Calculated properties

Ga⁻ formation from gaseous Ga(NH3) by electron attachment with loss of neutral NH3 by CCSD(T)//ωB97X-D3(BJ) (remark: not checked against measurements; an atom's spin-orbit lowering may be too small) -> thermodynamic threshold (T = 0 K) 0.06 eV
gaseous ClF, name: chlorine monofluoride by PBE0-D3(BJ)//ωB97X-D3(BJ) (remark: not checked against measurements) -> VIE 12.60 eV, first adiabatic ionization energy 12.44 eV, vertical EA 0.54 eV, electron affinity E(optimized neutral) − E(optimized anion) 2.49 eV, VDE of the anion 4.38 eV
SiO2 on Si0.75Ge0.25(001) coherently strained to Si, Si dangling bond (backed by two Si and one Ge, a model of the Pb1 centre) near the interface, 1.0 Å into the Si0.75Ge0.25 from interface 1, total charge 0, reaction: Si• + HCl → Si-Cl + H by HISS (remark: one path at one site in one model; a route with other bond changes is lower; not checked against measurements) -> apparent activation energy relative to the separated neutral dangling bond and gas-phase HCl 1.91 eV
gas-phase reaction MgPhCl → MgCl + Ph by CCSD(T)//PBE0-D3(BJ) (remark: not checked against measurements) -> bond dissociation enthalpy at 298 K 304.5 kJ mol⁻¹
ionization of the monoanion [GeF4(OH)(H2O)]⁻ to the dianion [GeF4(OH)2]²⁻ and H⁺ in aqueous media by r2SCAN-D4/SMD//B3LYP-D4 with no outer waters and a literature proton hydration energy (remark: the same calculation in ωB97M-V/SMD missed its lab check; the method's mean absolute error on like measurements is 4.0 log units) -> dissociation constant (pKa, 25 °C) 7.5
SiH3SiH2SiH2 on Ni/Si-terminated NiSi(111) by rev-vdW-DF2 (remark: this method missed its lab check) -> formation energy relative to SiH4(g) and H2(g) -1.06 eV
clean tungsten (110) surface, reaction PhCOOH → C7H5O2* + H* (by O-H scission; PhCOOH = benzoic acid), lateral cell area: 1.13 nm² by r2SCAN+rVV10 -> O–H separation at the saddle point for the bond that breaks 1.25 Å, lower bound on the imaginary frequency along the reaction coordinate at the transition state 1390 cm-1, zero-point energy of the transition state less that of the separated reactants -0.30 eV
the gas-phase dissociation tBuNHNH2 → CH3C(CH2)(CH3)NHNH2 + H, parent molecule: tert-butylhydrazine by r2SCAN-D4//ωB97X-D3(BJ) (remark: not checked against measurements) -> bond dissociation energy at 0 K 4.07 eV
sphalerite ZnSe, phosphorus substituting for selenium (P_{Se}), μi = μi(pure element) for every species by r2SCAN with HSE06 band edges (remark: not checked against measurements) -> energy of defect formation with the Fermi level at the gap centre 1.54 eV, lowest-formation-energy charge state at midgap -1 e
gaseous ZrFCl3⁺, doublet, cation of: trichlorofluorozirconium by ωB97X-D3(BJ) -> Zr partial atomic charge (Hirshfeld) 0.97 e, F partial atomic charge (Hirshfeld) -0.18 e, lowest Hirshfeld partial charge on any Cl atom -0.04 e, Hirshfeld charge of the most positive chlorine atom 0.12 e, spin population (Hirshfeld) of the zirconium atom -0.01, spin population (Hirshfeld) of the fluorine atom 0.00
clean molybdenum (110) surface, reaction MoO2Cl2 → MoO2Cl* + Cl* at a full inhibitor layer of butyl(dimethylamino)dimethylsilane (bound by SiMe2(nBu)(NMe2) → SiC8H20N* + ½ H2; 2.0 per nm²), less one molecule per cell,, lateral cell area: 1.54 nm² by r2SCAN+rVV10 (remark: not checked against measurements) -> adsorbed-product state energy with respect to the isolated reactants -5.55 eV
the reaction Co(tmeda)* → Co* + tmeda* on Si-terminated CoSi2(111) precovered with 2.7 Co per nm², 1.12 nm² cell, tmeda: tetramethylethylenediamine by rev-vdW-DF2 (remark: the barrier may be far too high, as the path may not begin at the reactant's lowest pose) -> length of the breaking Co-N bond in the transition state 2.91 Å, imaginary frequency of the transition state (magnitude, rigid slab) 77 cm-1, q_Bader(ads) at the TS -0.29 e, change in forward activation energy on including zero-point energy -0.07 eV
the gas-phase dissociative electron attachment e⁻ + Zr(MeCp)Me(OMe) → ZrMe(OMe) + MeCp⁻ by r2SCAN-D4//ωB97X-D3(BJ) (remark: not checked against measurements; a ground state's spin is unsure) -> thermodynamic threshold (T = 0 K) 2.89 eV
OH-terminated amorphous SiO2 (4.1 OH nm⁻²), band of the umbrella of CH3 bonded to N (mixed with the antisymmetric deformation of CH3 bonded to Si; 2 modes per cell) at the reacting site before the step O-H* + O-SiMe2(NMe2)* → (O)2SiMe2* + HNMe2 (earlier: SiMe2(NMe2)2 binds at O-H and loses NMe2 as HNMe2), lateral cell size 1.5 nm² by PBEsol (remark: not checked against measurements; one small patch, and a learned potential made the glass; rough, from few k-points) -> in-plane infrared intensity Ix + Iy per cell 2.9 km/mol
layered hexagonal (held flat) AlN with La on 8.33% of the cation sites, with the dopants filling whole columns along c, stress-free, Al44La4N48 cell by HSE06 on r2SCAN+rVV10 geometries (remark: this method missed its lab check) -> computed E_gap (counting any defect levels) 3.26 eV
In-Zn-O in the amorphous phase (In:Zn at. ratio 1:1), O atom (bonded to 2 In and 2 Zn; 2.84 Å from the defect) at an O vacancy holding one H (charge +1; as H on metal; the missing O was bonded to 1 In and 3 Zn; nearest metals Zn at 1.9 Å, In at 1.9 Å, Zn at 2.1 Å, Zn at 2.6 Å and Zn at 3.3 Å) by LAK on r2SCAN geometries (remark: such values missed their lab check; a learned potential made the glass) -> ¹⁷O quadrupolar coupling constant C_Q -2.74 MHz
Co65Al35 (amorphous), melt-quenched, begun with parallel moments by PBEsol (remark: one sample is partly crystalline; a learned potential made the glass) -> density of states at the Fermi level 1.1 states/(eV atom)
the reaction AlH(acac)* → Al(acac)* + H* on Co(0001), acac: acetylacetonate by optB88-vdW//rev-vdW-DF2 (remark: this method puts whole depositions too far uphill) -> reaction energy relative to isolated adsorbed species, without coadsorbate interactions -0.08 eV
PtSrGe [P2_13, no. 198], r²SCAN geometry by LAK + Boltzmann transport with a constant mean free path (remark: the same calculation in r2SCAN missed its lab check) -> single-band carrier concentration at 295 K from the absolute value of the mean RH 0.539 ×10²² cm⁻³, ratio of Hall mobility to mean free path (in nm) at 295 K 2.78 cm²/Vs
reaction of adsorbed cyclo[CCHCH(O)CH2CH2CH] with adsorbed O to adsorbed cyclo[CCCH2CH2CH(O)CH] and OH on Ru(0001) by RPBE//rev-vdW-DF2 -> activation barrier from reactants adsorbed at infinite separation 1.53 eV
bare α-Al2O3(0001), ordered monolayer of the phosphonic acid C12H27O3P (R-PO(OH)2 → RPO3H* + H*, R = dodecyl, H* on a surface anion), 5.11 molecules per nm², 1 per cell by rev-vdW-DF2 (remark: protons moved, so the layer isn't quite the equation's product; includes a rearrangement of the surface) -> number of gauche defects in the chains 0 per cell, ⟨N_bonds⟩ (molecule–surface) 3 per molecule, average O–Al bond length (molecule–surface) 1.84 Å
Si [Fd-3m, no. 227], recoiling Si atom, single 13.1 eV recoil event, 4 Si nearest neighbours, 144-atom supercell at 0 K, initial velocity ~3° from [111] and 3° from the vector to one of those neighbours, aimed to miss the Si atom 2.4 Å ahead by 0.1 Å by r2SCAN molecular dynamics (remark: from the last frame, without relaxing) -> number of Si lattice sites left unoccupied 1, number of surviving interstitials, off-site atoms and antisites 1, number of replacement atoms (excluding antisites) 0.00, distance between the initial and final positions of the primary knock-on atom (PKA) 0.2 Å
the gas-phase dissociation In(C5Me5)Me2 → InMe2 + C5Me5 by r2SCAN-D4//ωB97X-D3(BJ) (remark: not checked against measurements) -> bond dissociation energy at 0 K 2.07 eV
wurtzite BeO [P6_3mc, no. 186], yttrium substituting for beryllium (Y_{Be}) by DD-RSH-CAM (remark: this method missed its lab check) -> lowest stable charge state -5 e
gas-phase reaction HfCl3(NMe2) → HfHCl3 + MeN=CH2 by PBE0-D3(BJ) (remark: not checked against measurements; the saddle lies below the separated products) -> ΔH‡ (298 K), one step 192.2 kJ mol⁻¹, entropy of activation at 298 K and 1 bar (one step) -8 J/(mol K)
product complex of the vapor-phase ligand redistribution MoOF4 + Al(CH3)3 → MoO(CH3)F3 + Al(CH3)2F, calculated as a singlet by ωB97X-D3(BJ) (ωB97X-V for some structures) -> entropy relative to the separated reactants at 298 K and 1 bar -171.6 J/(mol K)
gaseous Co(allyl), name: (allyl)cobalt by ωB97M-V without VV10//ωB97X-D3(BJ) (remark: not checked against measurements) -> electronic contribution to the mean static polarizability 10.4 Å³
face-centered cubic Tl, r²SCAN geometry by LAK (remark: the lattice has imaginary phonons at 295 K in one or more functionals) -> ρ₀λ product (constant mean free path approximation) 8.01 ×10⁻¹⁶ Ω m²
vacuum-separated ZrO2 (001) slab containing 8 cation planes and constructed from the non-centrosymmetric orthorhombic structure (space group Pca2_1), 2 H2O added per 27 Å² cell on each of the two surfaces, polar c axis, (+) and (−) faces those of the as-cut slab by LDA on r2SCAN+rVV10 geometries (remark: not checked against measurements; the film left that phase as it relaxed, and what it became depends on the search) -> slab energy in excess of the bulk crystal and free H2O at 0 K, divided by the total area of both surfaces -0.597 J/m², energy with respect to the bulk monoclinic (P21/c) phase and isolated H2O at 0 K -84.2 meV per cation
an O dangling bond (backed by two Al) near the interface of amorphous Al2O3 on monolayer WSe2, 1.3 Å into the amorphous Al2O3 from interface 1 by HISS (remark: one site in one model; shallow levels aren't counted; a metastable neutral radical may be missing) -> charge state stable throughout the bandgap of single-layer WSe2 -1 e
Ni2Hf3Si3 [Cmcm, no. 63], crystal structure from r²SCAN, cell edges a, b, c in order of increasing length by LAK -> ballistic-limit conductance per cross-sectional area, current crossing the (111) plane 0.350 ×10¹⁵ S/m²
amorphous InGaZnO4 (cooled at 3 K/ps), Ga atom (bonded to 4 O at 1.79 to 1.89 Å), defect-free, quenched sample 5 by LAK on r2SCAN geometries (remark: such values missed their lab check; a learned potential made the glass) -> ⁷¹Ga C_Q -20.1 MHz